First-principles data

Q: What does PBE0@PBE give for Al4AsSb3 [No. 121] (+2.4% (001) biaxial strain)?
A: The calculated minimum direct band gap is 1.966 eV.